Al$_2$Sr$_3$Ge$_2$ (space group Immm), -2.25% isotropic strain within the (100) plane / r2SCAN / length of lattice vector a: 4.268 angstrom / unit-cell parameter b: 4.761 angstrom / lattice parameter c: 18.79 angstrom / crystallographic density D$_x$: 4.018 g/cm^3 / ⟨d$_{NN}$⟩: 2.867 angstrom / shortest Sr–neighbor distance in the first coordination shell: 3.264 angstrom
Pt$_3$Ti$_2$S$_4$Se$_6$ (space group P3m1), pressure: 4 GPa / r2SCAN+D3(BJ) / length of lattice vector a: 3.580 angstrom / lattice parameter c: 25.69 angstrom / crystallographic density D$_x$: 7.471 g/cm^3 / ⟨d$_{NN}$⟩: 2.457 angstrom / shortest Se–neighbor distance in the first coordination shell: 2.466 angstrom / distance from selenium to the furthest atom in its first coordination sphere: 2.572 angstrom
MoTaTi$_2$C$_3$ (space group P$\bar{1}$), P$\bar{1}$ atomic arrangement with 80% mixed pairs / r2SCAN / length of lattice vector a: 5.328 angstrom / unit-cell parameter b: 6.151 angstrom / lattice parameter c: 6.155 angstrom / crystallographic density D$_x$: 8.248 g/cm^3 / ⟨d$_{NN}$⟩: 2.106 angstrom
AgF2H (space group R-3m) / PBEsol / length of lattice vector a: 3.692 angstrom / lattice parameter c: 14.04 angstrom / crystallographic density D$_x$: 4.412 g/cm^3 / ⟨d$_{NN}$⟩: 1.470 angstrom / shortest F–neighbor distance in the first coordination shell: 1.145 angstrom / distance from fluorine to the furthest atom in its first coordination sphere: 1.145 angstrom